Relaxed structures from a DFT study of interstitial Cu at the P core of the Lomer edge dislocation in GaP (F-43m)

They can include metastable forms and reference structures, such as a clean host or a free molecule. Learned potentials proposed many of the starting structures, and made any amorphous part.

The host after the guest has left (280 Ga and 280 P atoms), relaxed in r2SCAN:
560
Lattice="19.1433 -19.3605 -1.9294 19.1434 19.3605 1.9258 0 0 15.4207" pbc="T T T"
Ga 19.17 -17.291 -0.012
P 21.191 -15.916 -0.006
P 17.402 -15.817 0.007
Ga 19.67 -11.763 -0.004
Ga 23.499 -11.814 -0.006
Ga 15.917 -11.667 -0.006
Ga 12.147 -11.508 -0.006
P 25.494 -10.474 -0.004
P 21.605 -10.386 -0.005
P 14.078 -10.256 -0.006
P 17.827 -10.329 -0.006
P 10.207 -10.248 -0.003
Ga 8.278 -6.413 -0.001
Ga 12.125 -6.413 -0.006
Ga 15.888 -6.305 -0.007
Ga 19.618 -6.218 -0.005
Ga 23.474 -6.209 -0.005
Ga 27.401 -6.152 -0.004
Ga 31.3 -6.152 -0.003
P 10.204 -5.167 -0.003
P 6.444 -5.024 0
P 13.962 -5.021 -0.005
P 17.675 -4.838 -0.005
P 21.49 -4.825 -0.004
P 25.378 -4.785 -0.004
P 33.321 -4.787 -0.002
P 29.35 -4.702 -0.003
Ga 8.986 -1.201 -0.002
Ga 11.409 -1.202 -0.002
Ga 28.092 -1.066 -0.004
Ga 30.61 -1.066 -0.003
Ga 5.311 -0.793 -0.002
Ga 15.091 -0.793 -0.003
Ga 1.457 -0.703 -0.002
Ga 18.951 -0.704 -0.003
Ga 22.897 -0.583 -0.003
Ga 35.801 -0.582 -0.004
P 18.764 -18.642 1.915
Ga 21.398 -14.554 1.922
Ga 17.6 -14.486 1.931
P 23.409 -13.212 1.922
P 19.556 -13.122 1.928
P 15.84 -12.981 1.927
Ga 10.205 -8.961 1.924
Ga 14.077 -8.965 1.921
Ga 17.839 -8.991 1.921
Ga 21.615 -8.998 1.923
Ga 25.49 -9.042 1.924
P 8.268 -7.701 1.927
P 12.144 -7.701 1.922
P 15.954 -7.619 1.921
P 19.704 -7.587 1.922
P 23.543 -7.617 1.923
P 27.416 -7.594 1.927
Ga 10.195 -3.891 1.925
Ga 6.553 -3.715 1.929
Ga 13.845 -3.713 1.921
Ga 17.488 -3.481 1.922
Ga 21.328 -3.436 1.916
Ga 25.266 -3.364 1.907
Ga 33.436 -3.368 1.913
P 8.441 -2.44 1.924
P 11.957 -2.441 1.927
P 4.896 -2.131 1.924
P 15.508 -2.13 1.924
P 19.303 -2.061 1.92
P 23.18 -2.015 1.903
P 35.518 -2.016 1.902
Ga 7.859 1.822 1.924
Ga 12.541 1.819 1.928
Ga 3.885 2.012 1.924
Ga 16.521 2.009 1.927
Ga 20.384 2.067 1.919
Ga 24.109 2.149 1.86
Ga 34.591 2.152 1.855
Ga 27.669 2.563 1.909
Ga 31.033 2.564 1.908
P 10.204 2.968 1.926
P 5.993 3.319 1.923
P 14.414 3.314 1.93
P 18.362 3.44 1.93
P 22.155 3.54 1.94
P 25.734 3.782 1.932
P 32.967 3.783 1.93
P 29.35 4.096 1.918
Ga 8.27 7.402 1.925
Ga 12.141 7.402 1.927
Ga 16.054 7.543 1.929
Ga 19.883 7.594 1.931
Ga 23.638 7.692 1.926
Ga 27.41 7.852 1.922
P 10.206 8.861 1.926
P 14.061 8.884 1.927
P 17.949 8.97 1.93
P 21.727 9.028 1.929
P 25.478 9.103 1.927
Ga 19.935 13.141 1.927
Ga 23.662 13.053 1.928
Ga 16.082 13.151 1.927
P 18.064 14.534 1.926
P 21.878 14.519 1.926
Ga 29.351 -3.373 2.048
P 27.264 -2.043 1.985
P 31.437 -2.045 1.986
Ga 19.148 -17.305 3.845
P 17.352 -15.862 3.846
P 21.171 -15.924 3.847
Ga 12.145 -11.506 3.85
Ga 12.125 -6.412 3.849
Ga 15.887 -6.304 3.848
Ga 19.617 -6.216 3.847
Ga 23.471 -6.209 3.85
P 13.961 -5.021 3.85
P 17.673 -4.837 3.85
P 21.489 -4.821 3.845
P 25.371 -4.78 3.845
P 33.328 -4.783 3.848
Ga 1.438 -0.711 3.848
Ga 18.97 -0.712 3.848
Ga 22.875 -0.667 3.837
Ga 35.826 -0.666 3.835
Ga 26.82 -0.593 3.823
Ga 31.883 -0.592 3.823
P 7.412 0.5 3.849
P 3.501 0.664 3.849
P 20.79 0.717 3.846
P 24.674 0.809 3.814
P 34.026 0.81 3.81
P 28.231 1.3 3.845
P 30.471 1.301 3.844
Ga 25.655 5.097 3.848
Ga 33.046 5.098 3.845
Ga 29.351 5.356 3.836
P 31.28 6.577 3.849
Ga 18.226 15.925 3.846
P 20.248 17.299 3.847
Ga 19.668 -11.764 3.854
Ga 23.496 -11.817 3.85
Ga 15.915 -11.663 3.851
P 25.492 -10.477 3.852
P 21.603 -10.387 3.852
P 14.077 -10.254 3.85
P 17.826 -10.328 3.851
P 10.207 -10.246 3.854
Ga 8.278 -6.412 3.854
Ga 27.368 -6.182 3.874
Ga 31.332 -6.183 3.875
P 10.204 -5.166 3.852
P 6.445 -5.023 3.856
P 29.35 -4.792 3.93
Ga 8.985 -1.199 3.853
Ga 11.41 -1.2 3.853
Ga 5.301 -0.793 3.852
Ga 15.101 -0.793 3.851
P 12.992 0.496 3.856
P 16.906 0.662 3.853
Ga 10.204 4.44 3.854
Ga 6.152 4.705 3.851
Ga 14.254 4.701 3.857
Ga 18.154 4.803 3.857
Ga 21.955 4.871 3.864
P 8.247 5.952 3.853
P 12.162 5.952 3.855
P 16.144 6.144 3.858
P 19.998 6.234 3.864
P 23.717 6.377 3.859
P 27.421 6.576 3.852
Ga 10.206 10.306 3.857
Ga 14.066 10.318 3.855
Ga 17.939 10.36 3.857
Ga 21.714 10.366 3.856
Ga 25.476 10.395 3.853
P 16.012 11.741 3.855
P 23.599 11.738 3.855
P 12.14 11.765 3.857
P 19.849 11.77 3.855
Ga 22.061 15.879 3.853
P 18.764 -18.645 5.778
Ga 21.387 -14.561 5.775
Ga 17.576 -14.512 5.777
P 23.4 -13.218 5.774
P 19.538 -13.138 5.776
P 15.834 -12.987 5.777
Ga 25.481 -9.053 5.785
Ga 10.205 -8.958 5.78
Ga 14.076 -8.963 5.777
Ga 17.839 -8.988 5.776
Ga 21.614 -8.996 5.777
P 8.268 -7.698 5.782
P 12.144 -7.698 5.778
P 15.953 -7.617 5.776
P 19.704 -7.584 5.776
P 23.542 -7.618 5.778
P 27.407 -7.611 5.794
Ga 10.196 -3.891 5.78
Ga 6.554 -3.714 5.785
Ga 13.845 -3.712 5.776
Ga 17.485 -3.482 5.777
Ga 21.313 -3.45 5.775
Ga 25.245 -3.382 5.773
Ga 33.456 -3.382 5.775
Ga 29.352 -3.26 5.782
P 8.442 -2.44 5.779
P 11.956 -2.44 5.783
P 4.896 -2.131 5.78
P 15.508 -2.13 5.78
P 19.302 -2.062 5.778
P 23.166 -2.029 5.774
P 35.532 -2.029 5.773
P 27.165 -1.935 5.774
P 31.535 -1.935 5.774
Ga 7.852 1.82 5.778
Ga 12.548 1.818 5.782
Ga 3.871 2.008 5.778
Ga 16.535 2.005 5.781
Ga 20.406 2.054 5.776
Ga 24.193 2.106 5.759
Ga 34.508 2.107 5.755
Ga 27.7 2.572 5.774
Ga 31.001 2.573 5.774
P 10.204 2.965 5.78
P 5.983 3.316 5.777
P 14.424 3.31 5.784
P 18.382 3.432 5.782
P 22.204 3.496 5.779
P 25.759 3.778 5.778
P 32.941 3.779 5.775
P 29.35 4.123 5.775
Ga 8.268 7.399 5.782
Ga 12.143 7.399 5.783
Ga 16.057 7.541 5.785
Ga 19.886 7.592 5.79
Ga 23.64 7.696 5.784
Ga 27.411 7.854 5.778
P 10.206 8.856 5.783
P 14.063 8.882 5.783
P 17.951 8.969 5.787
P 21.728 9.029 5.785
P 25.48 9.106 5.782
Ga 19.936 13.143 5.78
Ga 23.663 13.054 5.783
Ga 16.086 13.15 5.782
P 18.065 14.538 5.775
P 21.879 14.52 5.78
Ga 19.148 -17.305 7.711
P 17.352 -15.862 7.708
P 21.171 -15.924 7.705
Ga 19.666 -11.765 7.697
Ga 23.49 -11.824 7.702
Ga 15.915 -11.663 7.703
Ga 12.145 -11.506 7.708
P 25.485 -10.49 7.704
P 21.601 -10.389 7.7
P 14.077 -10.254 7.704
P 17.826 -10.327 7.701
P 10.207 -10.246 7.707
Ga 8.279 -6.412 7.711
Ga 12.125 -6.412 7.706
Ga 15.887 -6.303 7.704
Ga 19.615 -6.218 7.705
Ga 23.468 -6.213 7.705
Ga 27.38 -6.152 7.706
Ga 31.32 -6.153 7.707
P 10.204 -5.166 7.708
P 6.445 -5.022 7.711
P 13.961 -5.02 7.705
P 17.673 -4.837 7.706
P 21.487 -4.824 7.706
P 25.368 -4.779 7.706
P 33.331 -4.78 7.708
P 29.35 -4.687 7.707
Ga 8.984 -1.199 7.708
Ga 11.41 -1.2 7.708
Ga 5.3 -0.793 7.709
Ga 15.101 -0.794 7.708
Ga 1.44 -0.715 7.708
Ga 18.968 -0.715 7.707
Ga 22.86 -0.674 7.707
Ga 35.84 -0.673 7.706
Ga 26.799 -0.589 7.707
Ga 31.903 -0.588 7.706
P 7.411 0.5 7.705
P 12.994 0.496 7.711
P 3.499 0.663 7.706
P 16.908 0.66 7.71
P 20.79 0.714 7.709
P 24.674 0.791 7.708
P 34.026 0.792 7.705
P 28.23 1.297 7.707
P 30.471 1.297 7.706
Ga 10.204 4.436 7.708
Ga 6.147 4.7 7.705
Ga 14.26 4.697 7.71
Ga 18.165 4.796 7.71
Ga 21.98 4.846 7.71
Ga 25.659 5.09 7.708
Ga 33.042 5.092 7.705
Ga 29.351 5.363 7.706
P 8.244 5.947 7.706
P 12.165 5.946 7.708
P 16.153 6.137 7.71
P 20.016 6.218 7.711
P 23.723 6.372 7.71
P 27.419 6.577 7.707
P 31.281 6.577 7.705
Ga 10.206 10.298 7.713
Ga 14.074 10.306 7.717
Ga 17.94 10.361 7.711
Ga 21.714 10.37 7.711
Ga 25.477 10.397 7.709
P 12.148 11.749 7.724
P 16.013 11.74 7.71
P 23.6 11.74 7.711
P 19.85 11.773 7.709
Ga 18.241 15.911 7.705
Ga 22.064 15.878 7.708
P 20.25 17.298 7.704
P 18.764 -18.642 9.641
Ga 21.396 -14.556 9.631
Ga 17.6 -14.487 9.623
P 23.406 -13.215 9.631
P 19.555 -13.123 9.623
P 15.84 -12.981 9.628
Ga 25.481 -9.054 9.624
Ga 10.205 -8.961 9.636
Ga 14.077 -8.965 9.632
Ga 17.839 -8.991 9.631
Ga 21.612 -8.999 9.629
P 8.268 -7.701 9.638
P 12.144 -7.701 9.633
P 15.954 -7.619 9.631
P 19.703 -7.586 9.633
P 23.54 -7.62 9.632
P 27.407 -7.611 9.618
Ga 10.196 -3.891 9.636
Ga 6.554 -3.714 9.64
Ga 13.845 -3.712 9.632
Ga 17.485 -3.482 9.634
Ga 21.313 -3.45 9.637
Ga 25.245 -3.383 9.64
Ga 33.456 -3.383 9.641
Ga 29.352 -3.26 9.632
P 8.442 -2.44 9.635
P 11.957 -2.44 9.638
P 4.896 -2.131 9.636
P 15.509 -2.13 9.636
P 19.302 -2.062 9.637
P 23.166 -2.03 9.64
P 35.532 -2.029 9.639
P 27.165 -1.936 9.64
P 31.535 -1.935 9.639
Ga 7.852 1.82 9.634
Ga 12.548 1.818 9.638
Ga 3.87 2.007 9.636
Ga 16.535 2.005 9.638
Ga 20.406 2.054 9.642
Ga 27.701 2.572 9.64
Ga 31.001 2.572 9.639
P 10.204 2.965 9.636
P 5.983 3.315 9.633
P 14.424 3.31 9.64
P 18.382 3.432 9.64
P 22.204 3.496 9.641
P 25.759 3.778 9.637
P 32.941 3.779 9.634
P 29.35 4.123 9.638
Ga 8.266 7.393 9.634
Ga 12.144 7.392 9.636
Ga 16.063 7.534 9.637
Ga 19.887 7.592 9.633
Ga 23.64 7.696 9.636
Ga 27.411 7.854 9.636
P 10.206 8.848 9.635
P 14.07 8.869 9.636
P 17.952 8.967 9.635
P 21.728 9.03 9.636
P 25.48 9.106 9.636
Ga 16.088 13.146 9.637
Ga 19.938 13.14 9.637
Ga 23.663 13.054 9.639
P 18.067 14.535 9.636
P 21.879 14.521 9.636
Ga 24.193 2.106 9.657
Ga 34.508 2.107 9.654
P 17.401 -15.818 11.547
Ga 27.368 -6.182 11.538
Ga 31.333 -6.182 11.539
P 29.35 -4.792 11.484
P 12.149 11.749 11.549
Ga 19.169 -17.292 11.568
P 21.19 -15.917 11.559
Ga 19.67 -11.763 11.556
Ga 23.498 -11.816 11.558
Ga 15.917 -11.667 11.56
Ga 12.147 -11.508 11.564
P 25.493 -10.476 11.559
P 21.605 -10.386 11.557
P 14.078 -10.256 11.56
P 17.827 -10.329 11.558
P 10.207 -10.248 11.563
Ga 8.279 -6.413 11.566
Ga 12.125 -6.414 11.56
Ga 15.888 -6.305 11.559
Ga 19.617 -6.217 11.562
Ga 23.47 -6.21 11.56
P 10.204 -5.167 11.563
P 6.445 -5.024 11.566
P 13.962 -5.022 11.56
P 17.674 -4.838 11.562
P 21.488 -4.822 11.567
P 25.37 -4.781 11.567
P 33.329 -4.782 11.569
Ga 8.985 -1.199 11.564
Ga 11.41 -1.2 11.564
Ga 5.301 -0.793 11.565
Ga 15.101 -0.793 11.564
Ga 1.438 -0.711 11.568
Ga 18.97 -0.712 11.567
Ga 22.874 -0.667 11.577
Ga 35.825 -0.666 11.576
Ga 26.82 -0.594 11.591
Ga 31.883 -0.593 11.59
P 7.412 0.5 11.561
P 12.992 0.496 11.568
P 3.501 0.664 11.564
P 16.906 0.662 11.568
P 20.79 0.717 11.572
P 24.674 0.809 11.603
P 34.026 0.81 11.599
P 28.231 1.3 11.569
P 30.47 1.3 11.568
Ga 10.204 4.437 11.563
Ga 6.151 4.702 11.56
Ga 14.255 4.699 11.566
Ga 18.156 4.801 11.566
Ga 21.955 4.871 11.556
Ga 25.655 5.097 11.567
Ga 33.046 5.098 11.564
Ga 29.351 5.355 11.577
P 8.247 5.949 11.563
P 12.163 5.948 11.565
P 16.146 6.141 11.567
P 19.999 6.233 11.559
P 23.717 6.377 11.56
P 27.421 6.576 11.563
P 31.28 6.577 11.56
Ga 10.206 10.297 11.559
Ga 14.074 10.306 11.556
Ga 17.942 10.358 11.564
Ga 21.714 10.367 11.566
Ga 25.476 10.395 11.565
P 16.014 11.739 11.564
P 23.599 11.738 11.565
P 19.85 11.771 11.566
Ga 18.241 15.911 11.567
Ga 22.064 15.878 11.565
P 20.25 17.298 11.564
Ga 29.351 -3.374 13.365
P 27.263 -2.044 13.428
P 31.437 -2.044 13.428
P 18.795 -18.636 13.489
Ga 21.402 -14.552 13.487
Ga 17.605 -14.485 13.487
P 23.412 -13.21 13.487
P 19.56 -13.12 13.486
P 15.839 -12.985 13.487
Ga 10.205 -8.961 13.49
Ga 14.078 -8.966 13.487
Ga 17.84 -8.992 13.487
Ga 21.615 -8.998 13.487
Ga 25.49 -9.042 13.488
P 8.268 -7.701 13.493
P 12.145 -7.701 13.488
P 15.955 -7.62 13.487
P 19.704 -7.588 13.488
P 23.543 -7.618 13.488
P 27.416 -7.594 13.486
Ga 10.196 -3.891 13.49
Ga 6.553 -3.715 13.494
Ga 13.845 -3.713 13.486
Ga 17.488 -3.481 13.489
Ga 21.328 -3.436 13.496
Ga 25.265 -3.364 13.505
Ga 33.436 -3.364 13.507
P 8.441 -2.441 13.489
P 11.957 -2.441 13.493
P 4.896 -2.131 13.492
P 15.508 -2.13 13.492
P 19.303 -2.061 13.495
P 23.179 -2.015 13.511
P 35.519 -2.015 13.51
Ga 7.858 1.822 13.489
Ga 12.542 1.819 13.493
Ga 3.884 2.012 13.49
Ga 16.521 2.009 13.493
Ga 20.385 2.067 13.499
Ga 27.669 2.563 13.505
Ga 31.033 2.564 13.505
P 10.204 2.967 13.491
P 5.992 3.318 13.488
P 14.415 3.313 13.495
P 18.363 3.439 13.494
P 22.155 3.54 13.48
P 25.734 3.781 13.483
P 32.967 3.783 13.48
P 29.35 4.096 13.494
Ga 8.268 7.399 13.489
Ga 12.142 7.399 13.491
Ga 16.055 7.542 13.493
Ga 19.884 7.594 13.491
Ga 23.638 7.692 13.493
Ga 27.41 7.852 13.492
P 10.206 8.857 13.49
P 14.062 8.883 13.491
P 17.949 8.97 13.492
P 21.727 9.028 13.493
P 25.478 9.104 13.492
Ga 16.086 13.15 13.492
Ga 19.936 13.142 13.495
Ga 23.662 13.053 13.494
P 18.066 14.538 13.497
P 21.878 14.52 13.492
Ga 24.11 2.149 13.557
Ga 34.591 2.151 13.554
P 7.419 0.502 15.416
P 12.986 0.497 15.422
P 3.517 0.667 15.417
P 16.891 0.664 15.421
P 20.759 0.723 15.42
P 24.659 0.882 15.419
P 34.041 0.883 15.415
P 28.22 1.307 15.417
P 30.481 1.307 15.417
Ga 10.204 4.44 15.419
Ga 6.154 4.705 15.416
Ga 14.252 4.702 15.421
Ga 18.15 4.805 15.421
Ga 21.951 4.872 15.42
Ga 25.656 5.089 15.418
Ga 33.044 5.09 15.415
Ga 29.351 5.35 15.416
P 8.248 5.953 15.418
P 12.161 5.952 15.42
P 16.141 6.146 15.422
P 19.995 6.236 15.422
P 23.717 6.374 15.42
P 27.421 6.572 15.418
P 31.28 6.572 15.415
Ga 10.206 10.306 15.416
Ga 14.065 10.318 15.42
Ga 17.939 10.36 15.421
Ga 21.713 10.366 15.421
Ga 25.475 10.394 15.42
P 16.012 11.741 15.42
P 23.598 11.738 15.421
P 12.14 11.765 15.417
P 19.849 11.77 15.421
Ga 18.226 15.924 15.426
Ga 22.061 15.879 15.42
P 20.248 17.299 15.421
